Task: estimate the r2SCAN meta-GGA result for Co on Si's site in diamond cubic Si (Fd-3m) (in its lowest form at each charge).
Answer: relaxation volume (charge -1, Fermi level at the valence band top) -5.9 Å³, relaxation volume (charge -1, Fermi level at the conduction band bottom) -3.0 Å³, slope of the formation energy with tensile biaxial strain in the (001) plane (charge -1, Fermi level at the valence band top, minimum over orientations) -37 meV/%, slope of the formation energy with tensile biaxial strain in the (001) plane (charge -1, Fermi level at the valence band top, maximum over orientations) 86 meV/%, slope of the formation energy with tensile strain under uniaxial stress along [110] (charge -1, Fermi level at the valence band top, minimum over orientations) -17 meV/% and slope of the formation energy with tensile strain under uniaxial stress along [110] (charge -1, Fermi level at the valence band top, maximum over orientations) 40 meV/%